{"formula": "WRh2Co", "case": "film with its surfaces parallel to the (100) planes, about 8 Å thick ({0001} on the underlying hexagonal axes), with Ir for the outermost Co", "xc": "PBEsol+DMFT", "calculated band gap [eV]": 0.00}
{"formula": "Pd4AuZn5(110) surface", "sg": "P4/mmm", "case": "6.1 Å film", "xc": "HSE06 hybrid DFT", "calculated band gap [eV]": 0.00}